Simulation summary

zinc-doped GaAs containing 50 mol% GaP, with a dopant concentration of 10^18.25 cm⁻³, after growth in 10^−1 bar of hydrogen at 550 °C and anion share 0.57 followed by annealing at 550 °C was studied in r²SCAN, where its log10 of the p-type carrier density in 1/cm³ equals 18.14, its decimal logarithm of the solubility in atoms per cubic centimetre equals 19.96 and its dopant chemical potential relative to saturation equals -0.587 eV.